First-principles data

PET-OMat-S (machine-learned potential) predicts that the (11-20) Hf2ZrSiC4 surface (P3m1, trigonal) (3.5 Å film) has an E_surf of 1.42 J/m².

GGA-PBEsol predicts that the (110) surface of CaZn3Ge2 (C2/m) (7.8 Å film) has a work function Φ of 3.31 eV.